Computed values

[r²SCAN] barium plutonium fluoride BaPuF6 (Fm-3m): formation energy = -3.9 eV/atom
[r²SCAN] Ag-Ga-Al compound AgGa6Al (P-1): formation energy = 0.1 eV/atom
[r²SCAN] Ba-Cu-Zn compound BaCu2Zn9 (I41/amd): formation energy = -0.2 eV/atom
[r²SCAN] potassium copper zinc sulfide KCuZnS2 (Cmme): formation energy = -0.9 eV/atom
[r²SCAN] PtCu6Zn (P4/mmm): formation energy = -0.1 eV/atom
[r²SCAN] Mg-Ni-Au compound MgNiAu6 (P4/mmm): formation energy = -0.1 eV/atom
[r²SCAN] La2RuSn4 (Amm2): formation energy = -0.6 eV/atom
[r²SCAN] Ni-Ru-Pt compound Ni8RuPt2 (P-1): formation energy = 0.0 eV/atom
[r²SCAN] LaY2Rh9 (R-3m): formation energy = -0.6 eV/atom
[r²SCAN] Sc-Hf-Zn-Al compound ScHfZnAl (P4mm): formation energy = -0.4 eV/atom
[r²SCAN] Ta-Ir-Al compound TaIr5Al4 (P4/mmm): formation energy = -1.0 eV/atom
[r2SCAN+U] stringhamite (CaCuSiO4·H2O): formation energy = -2.2 eV/atom
[r²SCAN] Hf-V-Ru compound Hf2V2Ru (I4/mmm): formation energy = -0.3 eV/atom
[r2SCAN+U] zinc vanadium fluoride ZnVF6 (P-1): formation energy = -2.9 eV/atom
[r2SCAN+rVV10] potassium neodymium sulfide KNdS2 (R-3m): formation energy = -2.1 eV/atom
[r²SCAN] V2CrMn5B2 (P4/mbm): formation energy = -0.2 eV/atom
[r²SCAN] Sc3RhIn2GaGe2 (Amm2): formation energy = -0.7 eV/atom
[r²SCAN] Ba6SrCa2 (Fmmm): formation energy = 0.0 eV/atom
[r²SCAN] LaCe3Pr2N6 (C2/m): formation energy = -1.6 eV/atom
[r2SCAN+U] Cs2Li2FeO4 (P-1): formation energy = -1.7 eV/atom
[r2SCAN+rVV10] WMoSe2S2 (P-6m2): formation energy = -0.8 eV/atom
[r²SCAN] MoKSbO6 (Ima2): formation energy = -2.0 eV/atom
[r²SCAN] LaSc(BO3)2 (R-3): formation energy = -3.3 eV/atom
[r²SCAN] Sc2Mg2AuHgZn2 (P-4m2): formation energy = -0.5 eV/atom